DFT results

With harmonic transition-state theory on optB88-vdW//rev-vdW-DF2, we obtain for the reaction Ru(C6H6)* → Ru(cyclo[CCHCHCHCHCH])* + H* on Al/Ru-terminated RuAl(110) (remark: the same calculation in rev-vdW-DF2 missed its lab check on barriers; an adsorbate's ring lies on the surface, and has nearly left its metal) a log10 of the backward rate constant in s⁻¹ (300 °C, per site at unit coverages) of 3.6.
With HSE06//r2SCAN+rVV10, we obtain for hydroxylated m-ZrO2(001) [7.5 bridging OH nm⁻², 3.7 OH nm⁻² → Br] (cell area 1.07 nm²) a highest occupied level of the slab's upper half (relative to vacuum) of -7.75 eV and a lowest unoccupied level of the slab's upper half (relative to vacuum) of -3.27 eV.
Calculations on the gas-phase dissociative ionization e⁻ + ScCl2(NMe2) → ScCl2 + NMe2⁺ (rearranged) + 2 e⁻ with PBE0-D3(BJ)//ωB97X-D3(BJ) (remark: not checked against measurements) yield a thermochemical threshold energy at 0 K of 9.77 eV.
Calculations on the reaction (O)2BCl* + H2O → (O)2B(OH)* + HCl (co-reactant's ligand exchange; following O-H* + BCl3 → O-BCl2* + HCl and then O-H* + O-BCl2* → (O)2BCl* + HCl; the grafted B is bonded to two O of the surface) on a-SiO2 at a surface coverage of 4.1 OH/nm² (simulation cell of area 1.45 nm²) with r2SCAN+rVV10 (remark: one patch of a glass that a learned potential made) yield a highest occupied level of the slab (before the step, relative to vacuum) of -8.36 eV, a lowest unoccupied level of the slab (before the step, relative to vacuum) of -2.13 eV and a change in the cell's outward dipole (at the transition state, from the surface before the step) of -0.29 e Å.
With PBE0-D3(BJ) on r2SCAN+rVV10 geometries, we obtain for the reaction Y-O + HCl → Y-Cl + H-O of one molecule with one Y-O bond in amorphous Y2O3 network (at one representative 2.16 Å Y–O bond, attacked Y coordinated by 5 O, leaving O by 4 Y at 103°, 116° and 137° to that bond) (remark: a learned potential made the glass) a calculated gap of the cell at Γ (before the molecule comes) of 6.05 eV.
With transition-state theory with Eckart tunneling on r2SCAN-D4//ωB97X-D3(BJ), we obtain for the gas-phase reaction Hf(CH3)2Cp2 + Si(NH2)4 → Hf(CH3)2(NH2)Cp + Si(NH2)3(cyclo[CHCHCHCHCH]) (second reactant: a molecular model of an amino group; surface modeled: silicon nitride) (remark: not checked against measurements; another of the model's groups binds in the highest saddle, which may lie too low; a lower saddle may exist) a log10 of the rate constant in cm³ molecule⁻¹ s⁻¹ (100 °C, high-pressure limit) of -34.9, a log10 of the rate constant in cm³ molecule⁻¹ s⁻¹ (200 °C, high-pressure limit) of -31.0, a log10 of the rate constant in cm³ molecule⁻¹ s⁻¹ (300 °C, high-pressure limit) of -28.5 and a log10 of the rate constant in cm³ molecule⁻¹ s⁻¹ (400 °C, high-pressure limit) of -26.7.
With r2SCAN+rVV10, we obtain for a parallel bilayer of CdI2-type ZnBr2 on GaSe sliding from AbbA BcA to AbbA CaB stacking (anion positions in capital letters, lowest plane first, strained to remove the lattice mismatch) (remark: not checked against measurements; rough, as the fitted sliding curve is poor; the shear stress is rough) a peak interlayer shear stress (out of AbbA BcA stacking) of 236 MPa.
With PBEsol, we obtain for Sn solute at the Σ7(321)[-111] STGB of fcc Ir (one impurity atom per 0.83 nm²) (remark: only its sign in r2SCAN was checked against measurements) a Rice-Wang change in the work of separation per solute atom (negative if embrittling) (solute left where the cleavage finds it) of -1.72 eV.
Calculations on N diffusion along the Σ11 (332)[1-10] symmetric tilt grain boundary in bcc Mo with PBEsol (remark: the same calculation in r2SCAN missed its lab check) yield an energy of the substitutional N above the most stable state of N there of 2.34 eV and an energy of the interstitial N above the most stable state of N there of 0.00 eV.
Calculations on O-site C with added H close to the a-HfO2/a-InGaZnO4 interface (in the amorphous InGaZnO4, 3.1 Å away from interface 1) with HSE06 (remark: one site in one model; the passivant doesn't stay bonded at the defect; its depth differs with its charge) yield a net spin moment (charge state +3) of 0.00 μB.
With r2SCAN, we obtain for sigma-5 (210)[001] symmetric tilt grain boundary in fcc Rh with Hf impurity (solute swapped for a Rh atom 1.9 Å from the plane of the boundary, one per 0.81 nm² of boundary area) (remark: this method missed its lab check) a segregation energy from a substitutional site in bulk Rh (negative if bound) of -0.43 eV.
Calculations on the gas-phase ligand-exchange reaction GeH4 + Al(C2H5)3 → GeH3CH2CH3 + AlH(C2H5)2 with transition-state theory with Eckart tunneling on ωB97M-V//ωB97X-D3(BJ) (remark: not checked against measurements) yield a log10 of the reaction probability per collision (100 °C, high-pressure limit) of -20.4, a log10 of the reaction probability per collision (200 °C, high-pressure limit) of -17.1, a log10 of the reaction probability per collision (300 °C, high-pressure limit) of -15.0 and a log10 of the reaction probability per collision (400 °C, high-pressure limit) of -13.4.
With r2SCAN ΔSCF, we obtain for a Ga atom (neighbours O at 1.87, 1.93, 1.93, 1.95 and 1.97 Å; nearest metal Ga at 2.86 Å) in amorphous form of Ga2O3 (quenched, defect-free, sample ID 8) (remark: not checked against measurements; a learned potential made the glass) a core-level Ga 2p binding-energy shift (relative to its element's mean in the defect-free film) of -0.12 eV.
With PBEsol ΔSCF on HSE06 geometries, we obtain for an In atom (bonded to 4 O at 1.98 to 2.32 Å; 2.9 Å from the defect's centre; 1.6 Å into the amorphous SiO2 from the interface) at an O vacancy with added N (charge +5; 0.5 Å into the amorphous InGaZnO4 from the interface) in a stack of amorphous InGaZnO4 with an amorphous SiO2 overlayer (remark: atoms' shifts narrowly missed their lab check; one small model of the interface; includes a wider rearrangement of the stack; an unsure alignment; atoms move off their sites; the passivant doesn't stay bonded at the defect) a core-level In 3d binding-energy shift (relative to the same atom without the defect) of 1.85 eV, an initial-state part of the In 3d shift (relative to the same atom without the defect) of 1.78 eV and a final-state (screening) part of the In 3d shift (relative to the same atom without the defect) of 0.07 eV.
Calculations on an In atom (bonded to 5 O at 2.09 to 2.22 Å) in amorphous InGaZnO_x (In/Ga/Zn molar ratio 2/1/3) (quenched, defect-free, sample ID 6) with r2SCAN with semicore states (remark: such values missed their lab check, which had only other elements; a learned potential made the glass; the sign means little, as η is near 1) yield a quadrupole coupling C_Q of ¹¹⁵In of 253 MHz.
Calculations on the reaction OH* + HCOOH → O2CH* + H2O (surface group's replacement) on hydroxylated bixbyite In2O3(111) (3.4 bridging OH nm⁻²) (surface supercell of 1.78 nm²) with HSE06-D3(BJ)//r2SCAN+rVV10 (remark: not checked against measurements; no saddle was found; the barrier from the intact adsorbed state is unknown; the product isn't quite the equation's) yield an overall barrier (largest rise from any state to a later one, desorption included) of 0.65 eV.